## the aqueous conversion of [Cu(H2PO4)(H2O)5]⁺ (octahedral, doublet, ligand bound by 1 phosphoryl O, protonated at phosphoryl O ×2) to [Cu(H2PO4)(H2O)4]⁺ (square pyramidal, doublet, ligand bound by 1 phosphoryl O, protonated at phosphoryl O ×2), balanced by liquid water; ligand, in any protonation state: phosphate
ωB97M-V/SMD//B3LYP-D4 with no outer waters results
remark: not checked against measurements
standard Gibbs free energy change at 25 °C: 0.6 kJ mol⁻¹

## the aqueous conversion of [In(C6H12NO4)(H2O)3]²⁺ (capped octahedral, singlet, ligand bound by 2 alcohol OH, 1 amine N and 1 carboxyl O, protonated at coordinated alcohol O ×2) to [In(C6H12NO4)(H2O)2]²⁺ (octahedral, singlet, ligand bound by 2 alcohol OH, 1 amine N and 1 carboxyl O, protonated at coordinated alcohol O ×2), balanced by liquid water; ligand, in any protonation state: bicinate
ωB97M-V/SMD//B3LYP-D4 with no outer waters results
remark: not checked against measurements
standard Gibbs free energy change at 25 °C: 14.7 kJ mol⁻¹

## the aqueous conversion of [Zn(CN)(H2O)5]⁺ (octahedral, singlet, ligand bound by 1 C) to [Zn(CN)(H2O)4]⁺ (trigonal bipyramidal, singlet, ligand bound by 1 C), balanced by liquid water; ligand, in any protonation state: cyanide
LC-ωPBE-D3(BJ)/SMD//B3LYP-D4 with no outer waters results
remark: not checked against measurements
standard Gibbs free energy change at 25 °C: -9.1 kJ mol⁻¹

## aqueous conversion of [Ru(C10H12N2O8)(H2O)]⁻ (octahedral, doublet, ligand bound by 2 amine N and 3 carboxyl O) to [Ru(C10H12N2O8)]⁻ (octahedral, doublet, ligand bound by 2 amine N and 4 carboxyl O), balanced by liquid water; ligand, in any protonation state: ethylenediaminetetraacetate
ωB97M-V/SMD//B3LYP-D4 with 12 explicit outer waters and a learned potential's vibrations results
remark: not checked against measurements; unsure by about 10 kJ/mol; a structure keeps a stray imaginary mode
standard Gibbs free energy change at 25 °C: 9.0 kJ mol⁻¹

## aqueous conversion of [NbO(O2)2(H2O)2]⁻ (roughly pentagonal bipyramidal, singlet, ligand bound by 4 O) to [Nb(O2)2(OH)2(H2O)]⁻ (pentagonal bipyramidal, singlet, ligand bound by 4 O), balanced by liquid water; ligand, in any protonation state: peroxide
LC-ωPBE-D3(BJ)/SMD//B3LYP-D4 with no outer waters results
remark: not checked against measurements
standard Gibbs free energy change at 25 °C: -8.7 kJ mol⁻¹

## the aqueous conversion of [In(SO3)(H2O)5]⁺ (pentagonal bipyramidal, singlet, ligand bound by 2 O) to [In(HSO3)(OH)(H2O)4]⁺ (octahedral, singlet, ligand bound by 1 O, protonated at O), balanced by liquid water; ligand, in any protonation state: sulfite
PBE0-D3(BJ)/SMD//B3LYP-D4 with no outer waters results
remark: not checked against measurements
standard Gibbs free energy change at 25 °C: 8.1 kJ mol⁻¹

## aqueous conversion of [MoO2(C2H2O4)(C2O4)(OH)]⁻ (distorted octahedral, singlet, ligand bound by 3 carboxyl O, protonated at carboxyl O ×2) to [MoO2(C2HO4)(C2O4)(H2O)]⁻ (octahedral, singlet, ligand bound by 3 carboxyl O, protonated at carboxyl O), balanced by liquid water; ligand, in any protonation state: oxalate
r2SCAN-D4/SMD//B3LYP-D4 with no outer waters results
remark: not checked against measurements
standard Gibbs free energy change at 25 °C: 6.1 kJ mol⁻¹

## the aqueous conversion of [LaF(H2O)8]²⁺ (capped square antiprismatic, singlet) to [LaF(H2O)6]²⁺ (capped trigonal prismatic, singlet), balanced by liquid water
LC-ωPBE-D3(BJ)/SMD//B3LYP-D4 with no outer waters results
remark: not checked against measurements
standard Gibbs free energy change at 25 °C: -16.0 kJ mol⁻¹